Simulation summary

Crystal & Symmetry & Method & Remark & Net magnetic moment [μB/atom] \\
\hline
Y2CuHfO6 & Pmc21 & r²SCAN & the magnetic order is undecided & 0.10 \\
Ni$_{2}$O$_{3}$ & R$\bar{3}$c, No. 167 & r2SCAN+U & - & 0.40 \\
Cu$_{5}$NiAl$_{6}$Se$_{12}$ & Pmm2, No. 25 & r²SCAN & the magnetic order is undecided & 0.04 \\
AlSbO$_{3}$ & R$\bar{3}$, No. 148 & r2SCAN+rVV10 & - & 0.00 \\
ZrCo$_{3}$Ge$_{3}$ & Cmmm, No. 65 & r²SCAN & - & 0.02 \\
TiMoO4F2 & P1 & r2SCAN+rVV10 & - & 0.00 \\
MgFeSnO4 & P4122 & r2SCAN+U & - & 0.00 \\
NiHfS$_{3}$ & C2/m, No. 12 & r2SCAN+rVV10 & - & 0.00 \\
PbCdO$_{2}$(OH)$_{2}$ & P2$_{1}$/c, No. 14 & r2SCAN+rVV10 & - & 0.00 \\
ScInO$_{3}$ & R3c, No. 161 & r²SCAN & - & 0.00 \\
CrHfN & P4/nmm, No. 129 & r²SCAN & - & 0.00 \\
KFe$_{2}$Ge$_{3}$O$_{8}$(OH)$_{3}$ & P6$_{3}$/m, No. 176 & r2SCAN+U & - & 0.00 \\